First-principles data

2H-AlN, complex formed by Mg replacing Al and Ge replacing Al, charge -1, spin 1/2, about C1 symmetry, nucleus: Al with 4 N at 1.86 to 1.91 Å, 3.15 Å from the atom with the most spin | DFT-HSE06 (remark: this charge is never the stable one; rough, as it's sensitive to the k-mesh; the isotropic part lacks core polarization) | principal ²⁷Al hyperfine value (smallest in size) 9.42 MHz | principal ²⁷Al hyperfine value (middle in size) 9.94 MHz | principal ²⁷Al hyperfine value (largest in size) 13.5 MHz